First-principles data

According to r²SCAN, BaPdZn2 (Cmcm) has a formation energy of -0.47 eV atom⁻¹.
At the LAK level, KGeH3 (P21/m) shows a formation energy of -0.21 eV atom⁻¹.
According to GGA-PBEsol, CsKTe3 (Cmc21) has a formation energy of -0.71 eV atom⁻¹.
According to GGA-PBEsol, V3Co7 (C2/m) has a formation energy of -0.20 eV atom⁻¹.
According to DFT-LDA, Hf6GaBi2 (P-62m) (remark: doubtful: it includes the strain energy of another functional's geometry) has a formation energy of -0.32 eV atom⁻¹.
According to MACE-MPA-0 (machine-learned potential), Mg2SnSiAs4 (I-4) has a formation energy of -0.31 eV atom⁻¹.
According to rVV10, an isolated sheet of germanium(II) oxide (GeO) (Imm2) (1 layer) has a formation energy of -1.21 eV atom⁻¹.
At the GGA-PBEsol level, PdAuCu2Sn2 (Imma) shows a formation energy of -0.19 eV atom⁻¹.
At the r2SCAN+rVV10 level, Mg2SnSiP4 (I-4) shows a formation energy of -0.46 eV atom⁻¹.
At the GGA-PBEsol level, La4B2O3N2 (Cm) shows a formation energy of -2.15 eV atom⁻¹.
According to mBEEF, HfZrRuSi2 (C2/m) (remark: doubtful: it includes the strain energy of another functional's geometry) has a formation energy of -0.91 eV atom⁻¹.
According to TPSS, CsRb3Mg4P4 (I4mm) (remark: doubtful: it includes the strain energy of another functional's geometry) has a formation energy of -0.69 eV atom⁻¹.
At the vdW-DF2 level, NiGaSi2O6 (R3) shows a formation energy of -2.01 eV atom⁻¹.
At the PET-MAD-S 1.6 (machine-learned potential) level, AgSn5Sb4 (I4/mmm) shows a formation energy of 0.10 eV atom⁻¹.
According to GGA-PBEsol, Mn3Ga2Al2 (C2/m) has a formation energy of -0.14 eV atom⁻¹.
According to PET-MAD-S 1.6 (machine-learned potential), Y2Pt4InAl (P-3m1) has a formation energy of -1.16 eV atom⁻¹.
At the GGA-PBEsol level, TiMoAl4 (Imma) shows a formation energy of -0.30 eV atom⁻¹.
According to r²SCAN, LaPdGe2Si (I4mm) has a formation energy of -0.72 eV atom⁻¹.
At the GGA-PBEsol level, Zn4SSePo2 (I-42m) shows a formation energy of -0.38 eV atom⁻¹.
At the HSE level, CsUTiTe5 (Pmma) (remark: doubtful: it includes the strain energy of another functional's geometry) shows a formation energy of -1.04 eV atom⁻¹.
According to r²SCAN, Pt7ZnSi2 (I4/mmm) has a formation energy of -0.62 eV atom⁻¹.
According to r²SCAN, HfZrMoZn (F-43m) has a formation energy of -0.14 eV atom⁻¹.
According to HSE, SrSeO3 (P21/m) (remark: doubtful: it includes the strain energy of another functional's geometry) has a formation energy of -1.95 eV atom⁻¹. When SrSeO3 (phase not stated) is measured, the formation enthalpy is -250.4 kcal/mol (298 K).
According to r²SCAN, Mg2Cd8S6Te3Se (Pm) has a formation energy of -0.79 eV atom⁻¹.
At the r²SCAN level, Hf3CoPt2Ge3 (Amm2) shows a formation energy of -0.82 eV atom⁻¹.
According to GGA-PBEsol, RuSnPb (Ima2) has a formation energy of 0.04 eV atom⁻¹.
At the SevenNet-0 (machine-learned potential) level, Sr3LaNi8 (R3m) shows a formation energy of -0.08 eV atom⁻¹.
At the r²SCAN level, Sr2AuCu (P2_1/m) shows a formation energy of -0.44 eV atom⁻¹.
At the r²SCAN level, Mg4SnTe5 (Imm2) shows a formation energy of -0.82 eV atom⁻¹.
At the r²SCAN level, SrSiV2O8 (P-3) shows a formation energy of -2.82 eV atom⁻¹.
According to MACE-MPA-0 (machine-learned potential), TiCuAu8 (C2/m) has a formation energy of -0.12 eV atom⁻¹.
According to PET-OMat-S (machine-learned potential), Fe2PtNi (I4/mmm) has a formation energy of -0.17 eV atom⁻¹.